Simulation summary

binary-encounter-Bethe (BEB) theory on Hartree-Fock orbitals with an ωB97M-V threshold gives gaseous ZrCl3(dmae) (name: trichloro(2-dimethylaminoethoxo)zirconium) (remark: not checked against measurements) an electron-impact ionization rate coefficient (Maxwellian electrons, kT = 2 eV) of 3.4e-16 m³/s, an electron-impact ionization rate coefficient (Maxwellian electrons, kT = 3 eV) of 3.5e-15 m³/s, an electron-impact ionization rate coefficient (Maxwellian electrons, kT = 5 eV) of 2.7e-14 m³/s and an electron-impact ionization rate coefficient (Maxwellian electrons, kT = 10 eV) of 1.6e-13 m³/s.
LAK on r2SCAN geometries predicts that an O atom (bonded to 1 In and 3 Ga; 3.15 Å from the defect) at an O vacancy with one H 3.6 Å away (charge -1; as H on metal; the missing O was bonded to 1 In and 2 Ga; the metals nearest to the vacant site are In at 1.5 Å, Ga at 1.7 Å, In at 2.5 Å, Ga at 3.0 Å and Ga at 3.3 Å) in amorphous ternary oxide containing indium and gallium in a mole ratio of 1 to 2 (remark: such values missed their lab check; a learned potential made the glass; metals trap two of the electrons, and in HSE06 such forms are almost never as stable as charge +1) has a quadrupole coupling C_Q of ¹⁷O of -0.99 MHz.
PBEsol on HSE06 geometries predicts that an O vacancy with added 2 H (charge +4; 6.3 Å into the amorphous InGaZnO4 from the interface; nearest its centre are Ga at 1.8 Å, O at 2.1 Å and O at 2.1 Å) in a stack of bilayer of a-Al2O3 on top of a-InGaZnO4 (remark: atoms' shifts narrowly missed their lab check; one small model of the interface; includes a wider rearrangement of the stack; an unsure alignment; the passivant doesn't stay bonded at the defect) has an initial-state In 3d binding-energy shift caused by the defect (one atom 2.7 Å from the defect's centre) of 0.61 eV, an initial-state O 1s binding-energy shift caused by the defect (one atom 2.7 Å from the defect's centre, the lower in value of 2 sorts there) of 1.12 eV, an initial-state O 1s binding-energy shift caused by the defect (one atom 2.7 Å from the defect's centre, the higher in value of 2 sorts there) of 1.29 eV, an initial-state O 1s binding-energy shift caused by the defect (one atom 2.8 Å from the defect's centre) of 1.05 eV, an initial-state Zn 2p binding-energy shift caused by the defect (one atom 3.0 Å from the defect's centre) of 0.87 eV and an initial-state In 3d binding-energy shift caused by the defect (one atom 3.1 Å from the defect's centre) of 0.45 eV.
r2SCAN-D4//ωB97X-D3(BJ) gives the gas-phase protolysis Mo(CH2CHCH2)Cp(CO)2 + (CH3)2NNH2 → Mo(CH3N(CH3)NH)Cp(CO)2 + CH3CHCH2 (remark: the same calculation in ωB97M-V missed its lab check on transition metals' reaction enthalpies) a reaction enthalpy at 298 K of -6.9 kJ/mol.
DFT-r2SCAN predicts that an O atom (bonded to 2 In and 1 Ga at 1.82 to 2.19 Å) in amorphous ternary oxide containing indium and gallium in a mole ratio of 1 to 5 (quenched structure 5, no defects) (remark: such values missed their lab check; a learned potential made the glass) has a quadrupole coupling C_Q of ¹⁷O of 4.91 MHz and a field-gradient asymmetry η of 0.43.
vdW-DF2 predicts that Hf(NEtMe)4 adsorbed on bare Pd(111) (molecular adsorbate, areal density 0.61 nm⁻²) has a shortest bond from adsorbate Hf to surface Pd of 2.97 Å.
rev-vdW-DF2 predicts that an ordered monolayer of the carboxylic acid C3H6O2 (R-COOH → RCOO* + ½ H2, R = ethyl) on bare Au(111) surface (3.92 × 10¹⁴ molecules/cm², 2 per cell) (remark: without the herringbone reconstruction) has a mean number of bonds to the surface of 2 per molecule and a mean bond length from the molecule's O to the surface's Au of 2.23 Å.
DFT-r2SCAN predicts that the B–B complex (B_Mg–B_Mg) in MgO (net charge +2 e) (remark: such values missed their lab check) has an initial-state O 1s binding-energy shift from the perfect crystal (mean over 2 atoms 1.5 Å from the defect's centre) of 1.95 eV, an initial-state O 1s binding-energy shift from the perfect crystal (mean over 2 atoms 2.3 Å from the defect's centre) of 2.41 eV, an initial-state O 1s binding-energy shift from the perfect crystal (mean over 2 atoms 3.1 Å from the defect's centre) of 2.35 eV and an initial-state O 1s binding-energy shift from the perfect crystal (mean over 2 atoms 3.9 Å from the defect's centre) of 0.66 eV.
HSE06 on r2SCAN geometries gives an In atom (bonded to 6 O; 2.68 Å from the defect) at an O vacancy holding two H (charge +2; as one H on metal and a hydroxyl; the missing O was bonded to 2 In and 2 Zn; nearest metals Zn at 1.8 Å, In at 2.4 Å, In at 2.4 Å, Zn at 2.8 Å and Zn at 3.6 Å) in amorphous ternary oxide containing indium and zinc in a mole ratio of 1 to 5 (remark: such values missed their lab check, which had only other elements; a learned potential made the glass; the sign means little, as η is near 1) a quadrupole coupling C_Q of ¹¹⁵In of -197 MHz.
ωB97X-D3(BJ) gives the transition state of the gas-phase protolysis Rh(C2H4)2Cp + PH3 → Rh(C2H4)2(PH2) + CpH (singlet path) a Rh-C distance (breaking bond) of 2.33 Å, a Rh-C Mayer bond order (breaking bond) of 0.57, a H-P distance (breaking bond) of 1.78 Å, a H-P Mayer bond order (breaking bond) of 0.41, a Rh-P distance (forming bond) of 2.29 Å and a Rh-P Mayer bond order (forming bond) of 0.85.
RPBE//r2SCAN+rVV10 predicts that AlN(10-10), with one OH on each top Al and one H on each top N, after replacing 6.5 OH per nm² by Br (0.93 nm² cell) (remark: the starting surface has a lower form) has a shift of the vacuum level from the unmodified surface (against the potential deep in the slab) of 1.33 eV.
r2SCAN ΔSCF on r2SCAN+rVV10 geometries predicts that an O atom (bonded to C and Si; accepting an H bond from O; one of 3 alike) of intact adsorbed (3-aminopropyl)triethoxysilane on dried amorphous SiO2 surface with strained, exposed Si and a free OH density of 1.4 nm⁻² (surface coverage 0.69 nm⁻²) (remark: not checked against measurements; one small patch, and a learned potential made the glass; the surface is metastable, as it has a lower form) has a core-level O 1s binding-energy shift (relative to O bonded to C and Si in gaseous APTES) of 0.87 eV, an initial-state part of the O 1s shift (relative to O bonded to C and Si in gaseous APTES) of 1.65 eV and a final-state (screening) part of the O 1s shift (relative to O bonded to C and Si in gaseous APTES) of -0.78 eV.
r2SCAN+rVV10 gives one N2 molecule in amorphous TiO2 (at one cell's bottleneck, in a ring of 5 Ti and 5 O atoms, centred 1.59 Å from the nearest atom of the undisturbed glass, closest contact N to O 2.25 Å) (remark: a learned potential made the glass; bonds of the glass change) a length of the hop over the barrier of 4.9 Å, a largest net move of an atom of the glass in the hop over the barrier of 0.4 Å, a barrier of that single hop from its shallower side (at coarser settings) of 1.62 eV and a barrier of that single hop from its deeper side (at coarser settings) of 2.71 eV.
HISS gives an undercoordinated Si atom (two bonds to O, one to Si, one dangling) near the boundary between SiO2 and the (110) surface of Si0.75Ge0.25 strained to a Si substrate (1.4 Å into the amorphous SiO2 from interface 1, total charge 0, reaction: Si• + H2S → Si-SH + H) (remark: one path at one site in one model; the bonds that change differ from those named; the released atom ends up bonded, not free; an end point may not be fully relaxed; not checked against measurements) an energy of the final state relative to the neutral dangling bond alone and H2S in the gas of -0.66 eV.
DFT-HSE06 predicts that the Si–Hf complex (Si_N–Hf_Si) in beta-Si3N4 (charge -2, spin 1/2, on the N site with 3 Si at a mean 1.74 Å, about C1 symmetry, nucleus: N with 3 Si at 1.74 to 1.75 Å, 2.79 Å from the atom with the most spin) has an isotropic ¹⁴N hyperfine coupling a of 11.1 MHz, an axial ¹⁴N hyperfine coupling b (A∥ = a + 2b) of 2.09 MHz, a quadrupole coupling eQVzz/h of ¹⁴N of -2.38 MHz, a field-gradient asymmetry η of 0.11, a net spin on the atom (in its Voronoi cell) of 0.048 electrons and a net s spin on the atom (in its PAW sphere) of 0.004 electrons.
DFT-r2SCAN gives an In substitutional on Hf (In_Hf) in polar orthorhombic HfO2 (Pca21, #29) (total magnetization (μB): 1 for q = -2, 0 for q = -3) (remark: one charge is never the lowest (negative U); the same atoms are lower as another defect; from an extrapolated curve; such values missed their lab check) a relaxation energy (charge -3, from the geometry of charge -2) of 1.33 eV.
DFT-HSE06 gives N_O point defect close to the interface of amorphous SiO2 on amorphous InGaZnO4 (6.5 Å from interface 1 in a-InGaZnO4, coordinated by 1 Ga, 1 In and 1 Zn) (remark: one site in one model; one charge is only metastable; the glass itself may hold the carrier; includes a wider rearrangement of the stack; not converged with the cell's size; an unsure charge correction; this method missed its lab check; includes rebonding) a vertical level above valence band of amorphous InGaZnO4 (charge +3 to +4) of 0.84 eV, a relaxation energy after the vertical transition (charge +3 to +4) of 2.04 eV and a mass-weighted displacement ΔQ between the charge states (+4/+3) of 14.4 amu^½ Å.
DFT-r2SCAN gives an O atom (bonded to 1 Ga and 2 Zn; 2.82 Å from the defect) at an O vacancy holding one H (charge +1; as H on metal; the missing O was bonded to 1 Ga and 3 Zn; nearest metals Ga at 1.8 Å, Zn at 2.0 Å, Zn at 2.3 Å, Zn at 3.1 Å and Ga at 3.4 Å) in amorphous Ga-Zn oxide (Ga:Zn = 1:2) (remark: such values missed their lab check; a learned potential made the glass; includes a lasting rearrangement of the glass) a quadrupole coupling C_Q of ¹⁷O of 5.71 MHz and a field-gradient asymmetry η of 0.36.
LAK on r2SCAN geometries gives an O atom (bonded to 2 In and 1 Ga; 3.90 Å from the defect) at an O vacancy with one H 4.0 Å away (charge +1; as H on metal; the missing O was bonded to 1 In and 2 Zn; the metals nearest to the vacant site are Zn at 1.8 Å, In at 2.2 Å, Zn at 2.3 Å, In at 2.8 Å and Ga at 3.1 Å) in InGaZnO4 (amorphous, quench rate = 270 K/ps) (remark: such values missed their lab check; a learned potential made the glass; includes a lasting rearrangement of the glass) a quadrupole coupling C_Q of ¹⁷O of 3.52 MHz.
r2SCAN+rVV10 gives a single Hf adatom at a densely packed step edge of Ni(100) (remark: the adatom is metastable, as it's lower once it enters or rearranges the surface) an energy at the step's foot relative to the terrace of -0.623 eV.
HISS gives near-interface Pt_Si–H complex in HfO2/SiO2/Si0.75Ge0.25(001) with Si0.75Ge0.25 strained to Si (3.1 Å into the Si0.75Ge0.25 from interface 1, its upper (001) face against SiO2) (remark: one site in one model; not checked against measurements) a transition level above valence band of Si0.75Ge0.25 (+1/0) of 0.06 eV and a transition level above valence band of Si0.75Ge0.25 (0/-1) of 0.38 eV.
DFT-PBEsol predicts that Pd impurity at the (20-21) symmetric tilt boundary with [1-210] tilt axis in hexagonal close-packed Ru (1 solute atom per 0.72 nm²) (remark: the same calculation in r2SCAN missed its lab check) has a segregation energy from a substitutional site in bulk Ru (negative if bound) (most stable site) of -0.54 eV.
TASK gives interstitial O near the interfaces of ZrO2 on an interfacial SiO2 layer on Si(001) (2.3 Å into the amorphous SiO2 from interface 3, the second interface of SiO2 with ZrO2, bonded to 1 O + 1 Si at charge 0) (remark: one site in one model; shallow levels aren't counted) a stable charge across the gap of Si of 0.00 e.
DFT-HSE06 predicts that O on N's site in Si2N2O (Cmc21) (net spin 0 μB at charge -1 and 1 μB at charge -2, in a metastable form at charge -1) (remark: one charge is never the lowest (negative U); such energies were too low in their lab check) has a vertical photoionization energy (electron release from charge -2) of 2.47 eV and a vertical emission energy if radiative (hole capture at charge -2) of 4.13 eV.